Neutral Sc_Rh (site 2 of 2) in LaSc5Rh4 (P4/mmm) (40-atom cell, chemical potentials of the pure elements) was studied in PET-OMat-S (machine-learned potential), where its energy of formation equals 2.94 eV.